First-principles data

SnW2Se6 (C2/m) by rVV10 → bulk modulus B 39 GPa
SrCa2Tl2As4 (C2/m) by r2SCAN meta-GGA (remark: without LO-TO splitting) → highest Γ-point phonon frequency 203 cm-1
orthorhombic Ta2ZrNbSi2 (#42) by DFT (PBEsol) → electronic DOS in a window of about ±0.2 eV centered on the Fermi energy 0.619 states/eV per atom, arithmetic mean of the Voigt and Reuss shear moduli 121.3 GPa, isotropic Young's modulus in the Voigt–Reuss–Hill (VRH) scheme 301.4 GPa, Drude ħω_p (rms average over x, y and z) 3.979 eV, ρ0λ averaged over transport directions 13.18 10⁻¹⁶ Ω m², Poisson's ratio from the Hill-averaged bulk and shear moduli 0.242
monoclinic ZnCu2GeSe3Te (#8) by r2SCAN meta-GGA → crystal density 5.666 g/cm^3, mean nearest-neighbour distance 2.429 Å, unit-cell parameter a 8.085 Å, unit-cell parameter b 8.019 Å, unit-cell edge length c 6.959 Å, conventional-cell β 125.1 deg